triclinic C$_{10}$H$_{12}$CdN$_4$O$_4$ (space group P$\bar{1}$) was studied in r²SCAN+rVV10, where its E$_{exf}$ equals 11.5 meV Å⁻², its energy of exfoliation equals 19 meV/atom, its depth of the monolayer valence band maximum below the vacuum level equals 5.68 eV, its monolayer electron affinity equals 1.41 eV and its layer thickness between outermost atomic planes equals 7.99 Å.

rhombohedral GeSe (space group R$\bar{3}$m) was studied in r²SCAN+rVV10, where its E$_{exf}$ equals 28.3 meV Å⁻², its energy of exfoliation equals 172 meV/atom, its ΔV$_{vac}$ across the monolayer equals 0.31 eV and its layer thickness between outermost atomic planes equals 1.43 Å.

rhombohedral Zr$_3$TaTe$_8$ (space group R$\bar{3}$m) was studied in r²SCAN+rVV10, where its E$_{exf}$ equals 19.5 meV Å⁻², its energy of exfoliation equals 86 meV/atom, its exfoliation energy from a more stable stacking equals 22.8 meV Å⁻², its monolayer density of states at the Fermi level equals 0.46 per eV per atom and its Φ$_{monolayer}$ equals 4.82 eV.

SrCaN (space group R3m) was studied in r²SCAN+rVV10, where its E$_{exf}$ equals 69.4 meV Å⁻², its energy of exfoliation equals 273 meV/atom, its monolayer density of states at the Fermi level equals 0.52 per eV per atom, its ΔV$_{vac}$ across the monolayer equals 0.10 eV and its layer thickness between outermost atomic planes equals 2.62 Å.